First-principles data

At the r²SCAN+rVV10 with HSE06 band edges level, a HgF₂(110)/SnF₄(001) junction, lattice match 2 shows a valence band discontinuity ΔE_v (positive if higher in HgF₂) of 4.13 eV and a conduction band discontinuity ΔE_c (positive if higher in HgF₂) of 1.08 eV.
At the r²SCAN+rVV10 with HSE06 band edges level, a MgS(100)/BeSe(100) junction shows a valence band discontinuity ΔE_v (positive if higher in MgS) of -0.966 eV and a conduction band discontinuity ΔE_c (positive if higher in MgS) of -0.467 eV.
At the r²SCAN+rVV10 with HSE06 band edges level, an InAs(110)/RbH(110) junction, lattice match 3 shows a valence band discontinuity ΔE_v (positive if higher in InAs) of 2.14 eV and a conduction band discontinuity ΔE_c (positive if higher in InAs) of -1.47 eV.
At the r²SCAN+rVV10 with HSE06 band edges level, a NaCl(110)/CuGaS₂(101) junction shows a valence band discontinuity ΔE_v (positive if higher in NaCl) of -3.87 eV and a conduction band discontinuity ΔE_c (positive if higher in NaCl) of 0.631 eV.
According to r²SCAN+rVV10 with HSE06 band edges, a MgF₂(110)/CdGeAs₂(101) junction has a valence band discontinuity ΔE_v (positive if higher in MgF₂) of -6.68 eV and a conduction band discontinuity ΔE_c (positive if higher in MgF₂) of 2.50 eV.
According to r²SCAN+rVV10 with HSE06 band edges, a Sr₂SnS₄(010)/tetragonal BaTiO₃(110) junction has a valence band discontinuity ΔE_v (positive if higher in Sr₂SnS₄) of 1.69 eV and a conduction band discontinuity ΔE_c (positive if higher in Sr₂SnS₄) of 1.99 eV.
According to r²SCAN+rVV10 with HSE06 band edges, a NaBr(100)/Ba₂SnO₄(001) junction, lattice match 2 has a valence band discontinuity ΔE_v (positive if higher in NaBr) of -1.55 eV and a conduction band discontinuity ΔE_c (positive if higher in NaBr) of -0.638 eV.
At the r²SCAN+rVV10 with HSE06 band edges level, a monoclinic Ga₂O₃(100)/CuCrO₂(1-102) junction shows a valence band discontinuity ΔE_v (positive if higher in Ga₂O₃) of -2.27 eV and a conduction band discontinuity ΔE_c (positive if higher in Ga₂O₃) of -1.37 eV.
According to r²SCAN+rVV10 with HSE06 band edges, P4/nmm LaCuOSe(100) on R-3m CuCrO2(1-102) has a valence band discontinuity ΔE_v (positive if higher in LaCuOSe) of 0.803 eV and a conduction band discontinuity ΔE_c (positive if higher in LaCuOSe) of 0.167 eV.
According to r²SCAN+rVV10 with HSE06 band edges, a hexagonal MoTe₂(0001)/Ba₃Nb₂O₈(0001) junction has a valence band discontinuity ΔE_v (positive if higher in MoTe₂) of 1.00 eV and a conduction band discontinuity ΔE_c (positive if higher in MoTe₂) of -3.98 eV.
At the r²SCAN+rVV10 with HSE06 band edges level, Fm-3m K2Se(110) on P-3m1 Sm2O2Se(01-11) (remark: 4f levels left out) shows a valence band discontinuity ΔE_v (positive if higher in K₂Se) of -0.195 eV and a conduction band discontinuity ΔE_c (positive if higher in K₂Se) of -0.206 eV.
According to r²SCAN+rVV10 with HSE06 band edges, a CdCl₂(0001)/Pd₃P₂S₈(0001) junction has a valence band discontinuity ΔE_v (positive if higher in CdCl₂) of -1.69 eV and a conduction band discontinuity ΔE_c (positive if higher in CdCl₂) of 0.647 eV.